Formula  Symmetry  System  Method  Remark  Result  experiment
fragmentation of adsorbed AlH₂(CH₃) into AlH₂ and CH₃ adspecies on Al-terminated Al₃Ta(110)  -  -  rev-vdW-DF2  -  transition-state Al–C bond length for the bond being broken 2.69 Å; rigid-slab imaginary frequency at the first-order saddle point, given as a positive number 211 cm-1; transition-state net Bader charge of the adsorbate -1.01 e; ZPE(TS) − ZPE(reactant state) -0.10 eV  -
ferroelectric orthorhombic HfO₂  -  Vac(O)–N(O) pair, lowest formation energy configuration for each q  HSE06 hybrid DFT  not checked against measurements  formation enthalpy change ΔHf of the defect (q = -1, EF = E_VBM) at -1.5% hydrostatic volumetric strain 10 meV; formation enthalpy change ΔHf of the defect (q = -1, EF = E_VBM) at +1.5% hydrostatic volumetric strain -11 meV; change in defect formation energy at -2% biaxial strain in the (001) plane for charge state -1, with the Fermi level at the VBM 24 meV; change in defect formation energy at +2% biaxial strain in the (001) plane for charge state -1, with the Fermi level at the VBM -74 meV; ΔEf (q = -1, EF = E_VBM) at -1% strain under uniaxial stress along [100] -17 meV; ΔEf (q = -1, EF = E_VBM) at +1% strain under uniaxial stress along [100] 13 meV  -
alpha-quartz SiO₂  -  Vac(O)–Ge(Si) pair, charge -1, spin 1/2, about C1 symmetry, nucleus: O with 2 Si at 1.60 to 1.65 Å, 3.67 Å from the atom with the most spin  HSE06 hybrid DFT  a lower, rearranged state exists  a_iso(¹⁷O) -36.0 MHz; ¹⁷O dipolar hyperfine coupling T (A∥ = a_iso + 2T) -3.79 MHz; e²qQ/h for ¹⁷O -5.24 MHz; asymmetry parameter η 0.27; site spin magnetisation (Voronoi-cell integration) 0.024 electrons; s-projected spin magnetization within the atom's PAW sphere 0.004 electrons  -
cubic In₂O₃  -  N(O)–Ge(In) pair, charge +3, spin 1/2, on the In site with 6 O at a mean 2.19 Å, about C1 symmetry, nucleus: In with 6 O at 2.11 to 2.33 Å, 3.19 Å from the atom with the most spin  r2SCAN on HSE06 geometries  -  NQCC of ¹¹⁵In 223 MHz; site spin magnetisation (Voronoi-cell integration) 0.007 electrons  -
Hf on In's site near the interface of amorphous HfO2 on amorphous In2O3  -  3.0 Å into the amorphous In2O3 from interface 1  HISS  one site in one model; a metastable level in HSE06; the same calculation in HSE06 missed its lab check  (+2/+1) charge transition level above the a-In₂O₃ VBM 1.12 eV  -
gaseous BCl(PH3)  -  name: chloro(phosphine)boron  B2GP-PLYP-D3(BJ)//ωB97X-D3(BJ)  not checked against measurements  VDE of the anion after isomerisation 0.73 eV  -
H-containing amorphous SiBCN (8 at.% H, simulated as Si₂₈B₂₄N₅₄C₈H₁₀)  -  one CH4 molecule, at the diffusion bottleneck of one model cell, within a ring of 8 silicon, 3 boron and 11 nitrogen atoms, centred 1.61 Å from the nearest atom of the undistorted glass, with a closest contact of 1.89 Å between H and H  r2SCAN on r2SCAN+rVV10 geometries  not checked against measurements; the glass is a bond-switching model; for the intact gas, which may also react with the glass; counted from a lower form of the glass  diffusion barrier (highest point on the lowest-barrier path through the glass, relative to the lowest-energy site) 2.25 eV  -
ZrC  Fm3̄m  (110) facet, 16.7 Å thick slab, stepped cut, 4.71 × 6.66 Å surface cell  r2SCAN meta-GGA  -  vacuum work function 3.73 eV  ZrC (Fm-3m): work function = 3.8 eV
the gas-phase dissociative ionization e⁻ + Sc(SH)2 → Sc(SH)⁺ + SH + 2 e⁻  -  -  PBE0-D3(BJ)//ωB97X-D3(BJ)  not checked against measurements  0 K thermochemical limit for the reaction 10.09 eV  -
O(2×2)/Ru(0001) surface with hcp-site O at 1/4 ML coverage  -  C atom (in C3H7ClSi; bonded to 3 H and C) of reacted Si(nPr)Cl3 (split into C3H7ClSi (on O and Ru) and 2 × Cl (on Ru)), areal coverage of 0.99 per square nanometer  r2SCAN on r2SCAN+rVV10 geometries  other products may be lower; the hole is probably overscreened in this small cell; a charge-transfer final state, so the main line may lie higher  Bader charge of C with the core hole (hole charge included) -1.09 e; adsorbate's uptake of Bader electrons in response to core ionisation (overstates the charge transfer) 0.64  -
Li₃Zn₂Sn₄  P6₃/mmc  r2SCAN-relaxed structure  HSE06 + Boltzmann transport with a constant mean free path  the same calculation in r2SCAN missed its lab check  effective carrier density derived from the magnitude of the averaged Hall coefficient at 295 K 0.503 ×10²² cm⁻³; ratio of Hall mobility to mean free path (in nm) at 295 K 3.86 cm2/V·s  -
gas-phase dissociative ionization e⁻ + SnCl3(OMe) → SnCl3 + OCH3⁺ (rearranged) + 2 e⁻  -  -  r2SCAN-D4//ωB97X-D3(BJ)  not checked against measurements  0 K thermochemical limit for the reaction 10.22 eV  -
vapor-phase conversion of MoO₂I₂ and SiH₂Cl₂ into MoO₂ClI and SiH₂ClI by exchange of ligands  -  -  PW6B95-D3(BJ)//ωB97X-D3(BJ)  not checked against measurements  ΔHr(T = 298 K) 19.6 kJ/mol  -
bare NiAl(110)  -  reaction Hf(NMe2)4 → C8H23HfN4* + H* (by C-H scission; Hf(NMe2)4 = tetrakis(dimethylamido)hafnium) at a full inhibitor layer of aniline (bound by aniline → C6H6N* + ½ H2; 4.3 per nm²), less one molecule per cell,, 0.92 nm² cell  r2SCAN+rVV10  not checked against measurements  ETS relative to the separated reactants 0.63 eV; shift of the transition-state energy by the inhibitor, inhibited less uninhibited surface, each at its best site 2.12 eV  -
hydroxylated m-ZrO₂(1̄11) slab carrying 4.5 bridging OH per nm²  -  reaction O-H* + HfCl4 → O-HfCl3* + HCl, lateral cell area: 1.33 nm²  optB88-vdW//r2SCAN+rVV10  not checked against measurements  reaction energy to the adsorbed products, relative to the separated reactants -2.22 eV; ΔEr for non-interacting reactants going to non-interacting products -1.66 eV; ΔE_des (gaseous product) 0.56 eV  -
reaction AlH3(N(CH3)3)* → AlH2(N(CH3)3)* + H* on Al/Sc-terminated Al3Sc(111) precovered with 6.9 Cl per nm²  -  simulation cell of 1.16 nm² in the surface plane  r2SCAN+rVV10//rev-vdW-DF2  the same calculation in rev-vdW-DF2 missed its lab check on clean surfaces' barriers  TS energy vs. gas-phase reactant -1.13 eV  -
pair of W(110) electrodes separated by amorphous HfO₂  -  Hf atom (bonded to 4 O at 1.99 to 2.44 Å and 3 W at 2.92 to 3.69 Å; 2.7 Å into the amorphous HfO2 from the electrode's outer plane) in a stack  LAK ΔSCF on r2SCAN geometries  atoms' shifts narrowly missed their lab check; one small model of the interface; the stack has a lower, rebuilt form; a final state screened by an electron from the metal, up to 1 eV under the poorly screened one; the oxide's binding energies are probably too high  Hf 4f XPS binding energy difference (solid vs. Fermi level minus gas-phase HfF₄ vs. vacuum level) -9.16 eV  -
Si₃₆N₂₂C₂₈H₅₄ model of a-SiCN:H at 39 at% H  -  reaction Si-CH3 + HBr → Si-Br + CH4 of one molecule with one Si-CH3 bond, at a typical Si–C linkage of 1.86 Å, target Si bonded to 2 N and 2 C, leaving C to 3 H and 1 Si, with Si–C–X angles of 110°, 110° and 113°  r2SCAN on r2SCAN+rVV10 geometries  the same calculation in r2SCAN+rVV10 missed its lab check on reaction energies; the glass is a bond-switching model  ΔEr (free gas + empty glass → reacted glass + free gaseous byproduct, < 0 if favorable) -1.22 eV  -
C₂H₅* dissociation into CH₃* and CH₂* on Ir(211)  -  -  RPBE//rev-vdW-DF2  not checked against measurements  reaction energy for separately adsorbed reactants and products -0.41 eV  -
alpha-Al2O3  R-3c  Ni on Al's site, charge +1, no free-carrier scattering, 1e20 defects/cm³  r2SCAN + T-matrix and Boltzmann transport  this method missed its lab check on dopants that give free carriers; the defect's scattering is probably a little low  phonon thermal conductivity normal to the c-axis at 300 K 35.5 W/m·K; lattice thermal conductivity along the c axis at 300 K 36.9 W/m·K  -
Ni₂Si  Pnma  (101) facet, outer planes as cut: Ni/Si/Si/Ni at depths of 0.0/0.3/1.1/1.3 Å, axes: 5.0 × 3.7 × 7.0 Å  optB88-vdW//rev-vdW-DF2  not checked against measurements  vacuum work function 4.67 eV  Ni2Si (Pnma): work function = 4.9 eV
amorphous Al2SiO5  -  reaction Al-O + H2O → Al-OH + H-O of one molecule with one Al-O bond, at one 1.87 Å bond picked as typical, with the attacked Al bonded to 5 O, and the leaving O to 4 Al at angles of 84°, 123° and 138° to the bond  r2SCAN on r2SCAN+rVV10 geometries  not checked against measurements; a learned potential made the glass; other bonds change too; the search is unsure in glasses with a metal  ΔE(free molecule + empty glass → pre-reaction complex) -0.27 eV  -
CNH₂* dissociation to CNH* + H* at the (111) surface of rhodium  -  -  r2SCAN+rVV10//rev-vdW-DF2  the same calculation in rev-vdW-DF2 missed its lab check; the slab's lower magnetic state isn't used  energy barrier for the surface reaction from the adsorbed initial state 1.39 eV  -
gas-phase dissociation RhCp(CNMe)⁻ → Rh(CNMe) + Cp⁻  -  CNMe: methyl isocyanide  ωB97M-V//ωB97X-D3(BJ)  not checked against measurements  fragmentation energy at 0 K 2.15 eV  -